Computed values

## Pt2InBi (space group Pmn21)
PET-OMAD-S (machine-learned potential) results
remark: doubtful: it relaxed to a cell whose proportions differ from the given one's by over 8%
isotropic shear modulus μ (Hill approximation): 22.21 GPa
Young's modulus (Voigt–Reuss–Hill average): 62.67 GPa